DFT results

Calculations on AgAuIn4 (I422) with WC (remark: doubtful) yield a near-Fermi-level density of states (DOS, window half-width ≈ 0.4 eV) of 0.342 states/eV per atom.
Calculations on the (311) surface of ScRh3 (Pm-3m) (4.7 Å film) with PET-OMAD-S (machine-learned potential) yield a specific surface energy of 2.22 J/m2.
Calculations on a (010)-oriented surface of intermetallic Y3Zn2Al3 (Cmcm, orthorhombic) (d_slab = 10.5 Å) with r2SCAN+D3(BJ)-ATM yield a WF of 3.26 eV.
With r2SCAN meta-GGA, we obtain for intermetallic Ca2YCu2 (P4/mbm, tetragonal) an a of 7.448 angstrom and a c of 4.515 angstrom.